First-principles data

intermetallic ScV<sub>2</sub> (space group #139) | r2SCAN | 450 nm reflectance: 54 % | 550 nm reflectance: 52 % | 633 nm reflectance: 51 % | 650 nm reflectance: 50 %
YPt4Al (space group Cmmm) | r2SCAN | shear modulus μ: 63.5 GPa | tensile modulus: 171 GPa | lateral contraction ratio ν: 0.35 | density: 14.2 g/cc | bulk modulus of elasticity: 185 GPa | A^U: 1.6
Na<sub>2</sub>Li<sub>2</sub>ZrSe<sub>4</sub> (sodium lithium zirconium selenide) (space group #12) | r2SCAN | m<sub>h</sub>* along b: 0.45 m0 | effective mass of holes at an angle of 9° to [10−1]: 0.69 m0 | m<sub>h</sub>* (29° from c*): 1.9 m0
LaNi<sub>2</sub>Si<sub>3</sub> (lanthanum nickel silicide) (space group #139) | r2SCAN | bulk elastic modulus: 122 GPa
VMo2Ir3 (space group Pmmm) | r2SCAN | color coordinate L*: 83 | a* value: -2 | b* (CIELAB color): 0.00 | C* (CIELAB color): 2
C<sub>16</sub>H<sub>38</sub>Cl<sub>2</sub>CuN<sub>6</sub>O<sub>8</sub> (space group #2) | r²SCAN+rVV10 shifted to the HSE06 gap | refractive index in the long-wavelength limit: 1.60 | high-frequency relative permittivity: 2.54 | RI at 589 nm: 1.61 | zero-frequency electronic birefringence Δn(0): 0.027 | optical birefringence at 589 nm: 0.031 | reciprocal dispersive power: 63
RbZn<sub>4</sub>As<sub>3</sub> (rubidium zinc arsenide) (space group #123) | r2SCAN | electron mass m* in the basal (ab) plane: 0.15 m0 | c-axis electron effective mass: 35 m0
HgPdS2 (space group C2/c) | HSE06 | computed direct gap E<sub>g</sub>^dir: 2.44 eV | computed band gap with SOC: 1.89 eV | computed minimum direct band gap with spin-orbit coupling: 2.41 eV
InSbS<sub>4</sub> (space group #10) | r²SCAN+rVV10 | per-atom electron population of the occupied In(5s) states: 0.9 | occupied In 5s band center relative to the valence band maximum: -6.03 eV | per-atom electron population of the occupied In(5p) states: 1.6 | per-atom electron population of the occupied Sb(5s) states: 1.4 | occupied Sb 5s band center relative to the valence band maximum: -10.12 eV | per-atom electron population of the occupied Sb(5p) states: 2.5
calcium indium molybdenum fluoride CaInMoF6 (space group P-31c) | r²SCAN+U | volume dependence of the magnetic moment, ∂ln m/∂ln V: 0.00 | bulk modulus of elasticity: 21.9 GPa
BaIn2Sn4 (space group Cmmm) | r2SCAN | DOS at the Fermi level: 0.40 per eV per atom
intermetallic SrAu<sub>6</sub>In<sub>2</sub>Al<sub>2</sub> (space group #12) | r2SCAN | ⟨V<sub>Bader</sub>⟩(Sr): 18.5 Å3 | ⟨V<sub>Bader</sub>⟩(Au): 25.3 Å3 | ⟨V<sub>Bader</sub>⟩(In): 18.8 Å3 | ⟨V<sub>Bader</sub>⟩(Al): 8.5 Å3